DFT results

- diiron arsenide (Fe2As) [#129], (101) surface plane, terminated by Fe over Fe and As: DFT-r2SCAN tensile surface stress averaged over directions -2.2 N/m
- Ag3P11 [Cm], Ag vacancy, site 2a at 0 0 0: DFT-HSE06 (remark: From another starting structure this defect rearranged the whole cell, so a lower form exists, its energies are upper limits, and its levels may be wrong) transition level above valence band (0/-1) 0.04 eV, transition level below conduction band (0/-1) 1.40 eV
- wurtzite-derived zinc silicon nitride, Zn antisite on the Si site: DFT-HSE06 transition level above valence band (0/-1) 0.97 eV, transition level below conduction band (0/-1) 3.86 eV, transition level above valence band (-1/-2) 1.69 eV, transition level below conduction band (-1/-2) 3.14 eV
- cesium tetrafluoroantimonate(III) (CsSbF4) [#55], (110) surface plane, terminated by Cs over F: DFT-r2SCAN calculated gap at face 4.97 eV
- monoclinic HfO2 [P21/c], La on Hf's site next to Lu on Hf's site: DFT-HSE06 (remark: the host may rearrange around La_Hf–Lu_Hf(0)) net spin moment (charge 0) 0 μB
- Ta3Ni2Si(111) surface [#227], terminated by 3 Ta over Si and, on the other side, terminated by 3 Ni over 3 Ta: DFT-r2SCAN mean surface energy 2.83 J/m², mean tensile surface stress averaged over directions 2.5 N/m
- Zn2AsPO7(010) surface [#8], terminated by Zn over O, from the bulk band edges: DFT-HSE06 ionization potential 7.91 eV
- monoclinic double perovskite Sr2CaMoO6, Tm at the Ca position: r²SCAN with HSE06 band edges (remark: further charges may be stable; Its formation energy is below zero at every Fermi level, so either the crystal takes up this defect in bulk, or a competing phase that would limit it isn't listed; 4f levels left out) transition level above valence band (+1/0) 3.18 eV, transition level below conduction band (+1/0) 0.60 eV
- Ca2HfO4 [Pbam], self-trapped hole: DFT-r2SCAN trapping energy 0.45 eV, level above valence band 1.47 eV, distortion energy 1.02 eV, hopping barrier 0.15 eV
- cubic potassium antimonide, Sb vacancy, in the growth that favours it most: r²SCAN+rVV10 with HSE06 band edges formation energy with Fermi level in mid gap 0.58 eV
- bixbyite In2O3 [Ia-3], interstitial F next to interstitial F: PBE0 (remark: F_i–F_i(+1) can rearrange into a lower defect; F_i–F_i can rearrange into a lower defect; F_i(+1) can rearrange into a lower defect; F_i can rearrange into a lower defect) binding energy (positive if they attract) (F_i(0) + F_i(+1) → F_i–F_i(+1)) 0.12 eV
- spinel manganese ferrite(100) surface [#227], terminated by a half-occupied layer of Mn over 2 O, from the bulk band edges: DFT-HSE06 electron affinity 3.81 eV